{"compound": "RuCoAl2", "space_group": "P4/mmm", "method": "DFT-PBEsol", "a [angstrom]": 2.910, "lattice parameter c [angstrom]": 5.803, "density [g/cm3]": 7.230, "average nearest-neighbor distance [angstrom]": 2.504}
{"compound": "MoWO6", "space_group": "P4/nmm, No. 129", "system": "under 5 GPa pressure", "method": "DFT-r2SCAN", "a [angstrom]": 5.263, "lattice parameter c [angstrom]": 7.869, "density [g/cm3]": 5.727, "average nearest-neighbor distance [angstrom]": 1.805, "shortest Mo–neighbor distance in the first coordination shell [angstrom]": 1.721, "distance from Mo to its farthest first-shell neighbor [angstrom]": 1.878}